First-principles data

compound  symmetry  case  measured  theory  result
Y2O2(SO4)  C2/c  -  -  hybrid DFT (HSE06)  theoretical direct gap E_g^dir 7.05 eV
tetragonal Mn2Co2NiRhSn2  P-4m2  -  -  DFT (r2SCAN)  V/N 14 Å^3/atom
α-alumina  -  -  electronic permittivity 3.1 (single crystal, 300 K)  DFT (r2SCAN)  high-frequency dielectric constant ε_∞ (r2SCAN) 3.06
ZnSO4  Pnma  (111) surface  -  DFT (r2SCAN)  surface energy γ 0.6 J/m²
tetragonal LiAsTeO6  P42nm  -  -  DFT (r2SCAN)  V/N 10 Å^3/atom
Li3N  P63/m  -  -  DFT (r2SCAN)  net magnetization 0.0 μ_B/atom
hexagonal CuPo  P63mc  -  -  r2SCAN+rVV10  formation energy from the elements 0.2 eV/atom
chalcopyrite MgSnAs2  I-42d  -  -  DFT (r2SCAN)  theoretical direct gap E_g^dir 0.98 eV
triclinic Rb6Fe6SnSi17O48  P1  -  -  r2SCAN+U  shear modulus 21 GPa; Young's modulus 54 GPa
monoclinic NaAlSi2N4  Pc  -  -  r2SCAN+rVV10  bulk modulus B 197 GPa
LiCa3AlAs2S2  P21/c  -  -  hybrid DFT (HSE06)  theoretical VBM–CBM gap 2.0 eV
trigonal Ni7FeGe8Te8O48  P-3  element: Fe  -  PBEsol+U+V (U and V by linear response)  E_g (PBEsol+U+V) 2.32 eV
monoclinic MgAl2SnN4  Pc  -  -  r2SCAN+rVV10  bulk modulus B 172 GPa
rhombohedral Ni4Ga3Si  R3  -  -  DFT (r2SCAN)  shear modulus 81 GPa; Young's modulus 211 GPa
tetragonal lanthanum copper oxytelluride  P4/nmm  -  band gap 2.3 eV (ZrCuSiAs type)  hybrid DFT (HSE06)  theoretical VBM–CBM gap 2.2 eV
Pd2In3Sn  Pn-3m  (111) surface  -  DFT (r2SCAN)  work function φ 4.2 eV